First-principles data

| Compound | Space group | Case | Functional | Result |
|---|---|---|---|---|
| w-BN | P63mc | +1.5% biaxial strain in the (0001) plane | PBE+D3(BJ) | E(ε) − E(0) 8.094 meV/atom; average in-plane stress (σ$_{xx}$ + σ$_{yy}$)/2 (tensile > 0) 15.13 GPa |
| monoclinic BiMgSbSe$_4$ | C2/m | uniaxially strained by +2% along [100], zero transverse strain | PBE | E(ε) − E(0) 1.614 meV/atom; uniaxial stress (+ tensile, − compressive) 0.925 GPa |